First-principles data

Formula & Symmetry & System & Theory & Remark & Result \\
\hline
thermal AB-cycle ALD of NiAl (A = Ni(CO)4, B = AlH(CH3)2) on Al/Ni-terminated NiAl(110) & - & doses: 10 Pa for 2 s then 100 Pa for 10 s, with 5 s purges & a mean-field microkinetic model on RPBE//rev-vdW-DF2 (worse than guessing on published processes) & this model missed its lab check; growth from the precursor alone may be false; the model has no sink for the precursor's carbon, so any that stays limits growth; saturation is unsure, as dense layers rebuild the surface; no growth of NiAl, with solid C favoured; that may be false, as this functional puts deposition too far uphill; not yet steady & net per-cycle Al growth at 300 °C 0.022 atoms/nm²; net per-cycle Ni growth at 300 °C 0.00 atoms/nm² \\
H2S on β-Si3N4(0001) with 6.0 F and 6.0 NH per nm² & - & coverage 0.67 per nm², intact & r2SCAN+rVV10 & not checked against measurements & energy of adsorption, negative when adsorption is favorable -0.30 eV \\
dehydrated a-SiO2 surface carrying free OH groups (1.4 per nm²) alongside strained, exposed Si atoms & - & surface O atom (bonded to 3 Si; 3.6 Å below the adsorbate-free surface's top heavy atom) beside intact adsorbed BF3, coverage 0.69 per nm² & r2SCAN ΔSCF on r2SCAN+rVV10 geometries & its lab check passed, but had no case like this; one small patch, and a learned potential made the glass; the surface is metastable, as it has a lower form; at best metastable, as a reacted form is lower & BE(O 1s) relative to E_vac of the surface prior to adsorption (single-line experimental calibration) 539.36 eV; O 1s core-level shift with respect to the substrate line 1.20 eV; O 1s CLS in the initial-state approximation, relative to the substrate peak 1.71 eV; O 1s core-level shift from the substrate line (final-state part only) -0.51 eV \\
diamond cubic Si & Fd-3m & Pt on Si's site, net spin 0 μB at charge +2 and 1 μB at charge +1 & HSE06 & such energies were too low in their lab check & vertical emission energy for radiative electron capture at charge state +2 0.97 eV; vertical valence-band-to-defect transition energy, initial charge +2 0.17 eV \\